Task: estimate the ωB97M-V//ωB97X-D3(BJ) result for the gas-phase dissociation TeMe(NHtBu)⁻ → TeMe⁻ + NHtBu (remark: not checked against measurements).
Answer: dissociation energy at 0 K 0.42 eV

Q: What does ωB97M-V//ωB97X-D3(BJ) give for the gas-phase dissociation Pd(OH)(dmap)⁺ → Pd(OH)⁺ + dmap (dmap: 1-dimethylamino-2-propoxo) (remark: not checked against measurements; the double hybrid and the other functionals disagree; the ion is at best metastable)?
A: The dissociation energy at 0 K is 4.29 eV.

Q: What does ωB97M-V//ωB97X-D3(BJ) give for the gas-phase dissociation YCl3(PMe3)⁻ → YCl2(PMe3) + Cl⁻ (remark: not checked against measurements)?
A: The dissociation energy at 0 K is 2.80 eV.

Q: What does ωB97M-V//ωB97X-D3(BJ) give for the gas-phase dissociation Pt(CO)2(PMe3)⁺ → Pt(CO)2⁺ + PMe3 (remark: not checked against measurements; far from the other functionals)?
A: The dissociation energy at 0 K is 3.18 eV.

Q: What does ωB97M-V//ωB97X-D3(BJ) give for the gas-phase dissociation PH(NEt2)2⁺ → PH(NEt2) + NEt2⁺ (rearranged) (remark: not checked against measurements)?
A: The dissociation energy at 0 K is 0.82 eV.

Q: What does ωB97M-V//ωB97X-D3(BJ) give for the gas-phase dissociation Ru(vtms)(CO)3⁻ (rearranged) → Ru(vtms)(CO)2⁻ + CO (vtms: vinyltrimethylsilane) (remark: not checked against measurements)?
A: The dissociation energy at 0 K is 1.42 eV.

Q: What does ωB97M-V//ωB97X-D3(BJ) give for the gas-phase dissociation Ti(tBu)(OMe)3⁺ → Ti(tBu)(OMe)2⁺ + OCH3 (remark: not checked against measurements)?
A: The dissociation energy at 0 K is 3.29 eV.

Q: What does ωB97M-V//ωB97X-D3(BJ) give for the gas-phase dissociation BMe2(NMe2)⁺ → BMe2 + NMe2⁺ (rearranged) (remark: not checked against measurements)?
A: The dissociation energy at 0 K is 2.69 eV.

Q: What does ωB97M-V//ωB97X-D3(BJ) give for the gas-phase dissociation La(NH2)(NEtMe)2⁻ → La(NEtMe)2⁻ + NH2 (remark: not checked against measurements)?
A: The dissociation energy at 0 K is 3.72 eV.

Q: What does ωB97M-V//ωB97X-D3(BJ) give for the gas-phase dissociation Zr(OMe)3(OSiMe3)⁻ → Zr(OMe)3⁻ + OSiMe3 (remark: not checked against measurements; the ion is at best metastable)?
A: The dissociation energy at 0 K is 5.05 eV.

Q: What does ωB97M-V//ωB97X-D3(BJ) give for the gas-phase dissociation Co(NH2)(iPr-amd)⁻ → Co(NH2)⁻ + iPr-amd (iPr-amd: N,N'-diisopropylacetamidinato) (remark: not checked against measurements)?
A: The dissociation energy at 0 K is 3.53 eV.

Q: What does ωB97M-V//ωB97X-D3(BJ) give for the unimolecular decomposition of the isolated Sb(NCO)3 cation to Sb(NCO)2 + NCO⁺ (remark: not checked against measurements)?
A: The dissociation energy at 0 K is 4.97 eV.

Q: What does ωB97M-V//ωB97X-D3(BJ) give for the gas-phase dissociation YEt2(OH)⁻ (rearranged) → YEt2⁻ (rearranged) + OH (remark: not checked against measurements)?
A: The dissociation energy at 0 K is 5.12 eV.

Task: estimate the ωB97M-V//ωB97X-D3(BJ) result for the gas-phase dissociation As(NEtMe)2(OH)⁺ → As(NEtMe)(OH)⁺ + NEtMe (remark: not checked against measurements).
Answer: dissociation energy at 0 K 1.42 eV

Task: estimate the ωB97M-V//ωB97X-D3(BJ) result for the gas-phase dissociation W(CO)5(SMe2)⁻ (in loosely held pieces) → W(CO)4(SMe2)⁻ + CO (remark: not checked against measurements).
Answer: dissociation energy at 0 K 1.10 eV

Q: What does ωB97M-V//ωB97X-D3(BJ) give for the gas-phase dissociation TiCl3(SMe)⁺ → TiCl3 + SMe⁺ (rearranged) (remark: not checked against measurements; unsure, as CCSD(T) disagrees)?
A: The dissociation energy at 0 K is 1.05 eV.

Task: estimate the ωB97M-V//ωB97X-D3(BJ) result for the gas-phase dissociation Hf(OMe)4(OMe2)⁺ (rearranged) → Hf(OMe)3(OMe2)⁺ + OCH3 (remark: not checked against measurements).
Answer: dissociation energy at 0 K 1.14 eV

Q: What does ωB97M-V//ωB97X-D3(BJ) give for the gas-phase dissociation Hf(OMe)3(OSiMe3)⁻ → Hf(OMe)2(OSiMe3)⁻ + OCH3 (remark: not checked against measurements; the ion is at best metastable)?
A: The dissociation energy at 0 K is 4.04 eV.

Q: What does ωB97M-V//ωB97X-D3(BJ) give for the gas-phase dissociation Y(NH2)(OiPr)2⁻ → Y(NH2)(OiPr)⁻ + OiPr (remark: not checked against measurements)?
A: The dissociation energy at 0 K is 4.46 eV.

Task: estimate the ωB97M-V//ωB97X-D3(BJ) result for the gas-phase dissociation W(O)Et4⁺ (rearranged) → W(O)Et3 + C2H5⁺ (remark: not checked against measurements).
Answer: dissociation energy at 0 K 2.86 eV

Q: What does ωB97M-V//ωB97X-D3(BJ) give for the gas-phase dissociation Mg(EtCp)(OH)⁺ → Mg(OH)⁺ + EtCp (remark: not checked against measurements)?
A: The dissociation energy at 0 K is 2.71 eV.

Q: What does ωB97M-V//ωB97X-D3(BJ) give for the gas-phase dissociation Pt(MeCp)HMe2⁺ (rearranged) → Pt(MeCp)Me2 + H⁺ (remark: not checked against measurements)?
A: The dissociation energy at 0 K is 9.23 eV.

Task: estimate the ωB97M-V//ωB97X-D3(BJ) result for the gas-phase dissociation YCp2H⁺ (rearranged) → YCpH⁺ + Cp (remark: not checked against measurements).
Answer: dissociation energy at 0 K 2.97 eV

Task: estimate the ωB97M-V//ωB97X-D3(BJ) result for the gas-phase dissociation Cu(acac)(PMe3)⁺ → Cu(PMe3) + acac⁺ (rearranged) (acac: acetylacetonato) (remark: not checked against measurements; the double hybrid and the other functionals disagree).
Answer: dissociation energy at 0 K 6.02 eV